crystal  symmetry  case  method  average distance from each atom to its closest neighbor [Å]  distance between the top and bottom atomic planes of the slab [Å]  minimum atomic pair distance r_min [Å]
ilmenite-type ZnSnO3  R-3  (0001) surface, 18.7 Å film  r²SCAN  2.006  16.78  1.889